First-principles data

r2SCAN+U+rVV10 predicts that MgTiMo(PO4)3 (R3c) has a ΔE$_{f}$ of -2.65 eV per atom.
r²SCAN predicts that Co$_{2}$NiAsTe$_{2}$ (P6$_{3}$/mmc) (no spin) has a ΔE$_{f}$ of -0.04 eV per atom.
r2SCAN+rVV10 predicts that Sc$_{3}$K$_{3}$Te$_{2}$Se$_{4}$ (P$\bar{3}$m1) has a ΔE$_{f}$ of -1.74 eV per atom.
r²SCAN predicts that InLa$_{5}$N$_{4}$ (P6$_{3}$/mmc) has a ΔE$_{f}$ of -1.34 eV per atom.
r²SCAN predicts that TiMoN2 (Imm2) has a ΔE$_{f}$ of -1.25 eV per atom.
r²SCAN predicts that CdCu$_{2}$SiTe$_{4}$ (Pmn2$_{1}$) has a ΔE$_{f}$ of -0.23 eV per atom.
r²SCAN gives BiRuTi$_{2}$ (P4/nmm) a ΔE$_{f}$ of -0.28 eV per atom.
r2SCAN+rVV10 gives Al$_{2}$GaAs$_{3}$ (Pbca) a ΔE$_{f}$ of -0.46 eV per atom.
r2SCAN+U+rVV10 gives VSbO5 (P212121) a ΔE$_{f}$ of -1.91 eV per atom.
r²SCAN gives Pd$_{4}$CaBaSi$_{4}$ (P4/nmm) a ΔE$_{f}$ of -0.73 eV per atom.
r²SCAN predicts that HfRu3Al2 (P-3m1) has a ΔE$_{f}$ of -0.75 eV per atom.
r²SCAN gives D022 Ga$_{3}$Nb a ΔE$_{f}$ of -0.35 eV per atom.
GGA-PBEsol predicts that In$_{2}$Mg$_{3}$Si$_{3}$O$_{12}$ (Pnma) has a ΔE$_{f}$ of -2.56 eV per atom.
r²SCAN predicts that Nb$_{2}$Ti$_{2}$HfC$_{4}$As (R$\bar{3}$m) has a ΔE$_{f}$ of -0.93 eV per atom.
r2SCAN+rVV10 predicts that AlGa$_{2}$S$_{4}$ (P6$_{3}$/mmc) (no spin) has a ΔE$_{f}$ of -0.95 eV per atom.
r2SCAN+rVV10 gives Mg$_{22}$Li$_{2}$N$_{7}$F$_{25}$ (Amm2) a ΔE$_{f}$ of -2.90 eV per atom.
r²SCAN predicts that NiFeMn$_{2}$B$_{4}$ (P$\bar{1}$) has a ΔE$_{f}$ of -0.34 eV per atom.
r2SCAN+rVV10 gives Hg$_{5}$K$_{16}$Te$_{8}$ (P4/mmm) a ΔE$_{f}$ of -0.97 eV per atom.
r²SCAN predicts that Sc2Ni3Si (P63/mmc) has a ΔE$_{f}$ of -0.73 eV per atom.
r²SCAN gives PdGe$_{64}$ (R$\bar{3}$m) a ΔE$_{f}$ of 0.02 eV per atom.
r2SCAN+rVV10 gives K2HgSnTe4 (I-42m) a ΔE$_{f}$ of -0.69 eV per atom.
GGA-PBEsol gives Zn$_{4}$Cu$_{2}$La$_{2}$Ca (Cmmm) a ΔE$_{f}$ of -0.24 eV per atom.
r2SCAN+rVV10 predicts that In$_{31}$CuP$_{31}$At (R3m) has a ΔE$_{f}$ of -0.33 eV per atom.
r2SCAN+rVV10 gives Ga$_{4}$Pt$_{3}$Cs (P4/mmm) a ΔE$_{f}$ of -0.46 eV per atom.
r²SCAN gives Cd$_{4}$Se$_{3}$S$_{5}$ (R3) a ΔE$_{f}$ of -0.47 eV per atom.
r²SCAN predicts that TaCu$_{2}$AgSe$_{4}$ (P$\bar{4}$2m) has a ΔE$_{f}$ of -0.46 eV per atom.
r2SCAN+U gives Ni3GeV4O16 (P2/m) a ΔE$_{f}$ of -1.87 eV per atom.
r2SCAN+rVV10 gives Rb2CdCl4 (I4/mmm) a ΔE$_{f}$ of -1.94 eV per atom.
HSE gives copper peroxide (Pbca) a ΔE$_{f}$ of -0.27 eV per atom.
r2SCAN+D4 predicts that zavaritskite (BiOF) (P4/nmm) has a ΔE$_{f}$ of -1.99 eV per atom.
HSE gives ZnMg$_{3}$O$_{4}$ (Pmn2$_{1}$) a ΔE$_{f}$ of -2.42 eV per atom.
r²SCAN gives Zr$_{2}$O (Pnnm) a ΔE$_{f}$ of -1.96 eV per atom.